DFT results

[WC] Ti3Au (space group P4/mmm), +1% biaxial strain in the (001) plane: density of states within about 0.2 eV of the Fermi energy = 1.036 states/eV per atom, average v_F = 2.055 10⁵ m/s
[WC] CoN (space group F-43m), under 12 GPa: density of states within about 0.2 eV of the Fermi energy = 0.689 states/eV per atom, average v_F = 5.123 10⁵ m/s
[PBEsol+SOC] VCrC (space group P3m1): density of states within about 0.2 eV of the Fermi energy = 0.563 states/eV per atom
[AM05] Sr2NbO4 (space group I4/mmm), under 20 GPa: density of states within about 0.2 eV of the Fermi energy = 0.343 states/eV per atom